Ca3Cd8 (Im-3m); MACE-MPA-0 (machine-learned potential); formation energy from the elements: -0.24 eV/atom